Calculated properties

With r2SCAN+rVV10, we obtain for Na2LiAsBr6 (space group R3, rhombohedral) an average atomic basin volume of sodium from Bader analysis of 9.2 Å^3, an average atomic basin volume of lithium from Bader analysis of 3.9 Å^3, an average atomic basin volume of arsenic from Bader analysis of 15.9 Å^3 and an average atomic basin volume of bromine from Bader analysis of 39.4 Å^3.